Calculated properties

When a Cl substitutional on O (Cl_O) in monoclinic CaGe4O9 in C2 (4c position, (x, y, z) = (0.22, 0.67, 0.4)) is calculated with HSE06, the E(+1/-1) - E_VBM is 4.04 eV and the E_CBM - E(+1/-1) is 1.13 eV. When an O-site vacancy (V_O) in monoclinic KZr(HPO4)(PO4) in P2/c (at (x, y, z) = (0.25, 0.29, 0.21), Wyckoff 4g) is calculated with HSE06 (remark: further charges may be stable), the E(+2/0) - E_VBM is 3.16 eV and the E_CBM - E(+2/0) is 3.01 eV.